Calculated properties

| formula | symmetry | case | functional | result |
|---|---|---|---|---|
| Ga3Al2N4Sb | R3m | - | DFT (r2SCAN) | heat of formation -0.78 eV atom⁻¹ |
| CdAs2 | P43212 | - | DFT (LDA) | atomic volume 26.4 Å3/atom |
| CaZn3SeTe3 | R3m | +1.6% biaxial strain parallel to (0001) | DFT (LDA) | computed direct band gap 1.306 eV |
| MoGeO2 | R-3m | -3% strain along [11-20], no Poisson relaxation | hybrid DFT (HSE06) | average Fermi velocity 7.198 10⁵ m/s; applied uniaxial stress (σ > 0 for tension) -9.450 GPa |